Calculated properties

Compound & Space group & Theory & Surface energy [J/m2] \\
\hline
(201) K$_2$ZnSiTe$_4$ surface & I$\bar{4}$2m & DFT (r2SCAN) & 0.3 \\
(102) ε-zinc(II) hydroxide surface & - & r2SCAN+rVV10 & 0.8 \\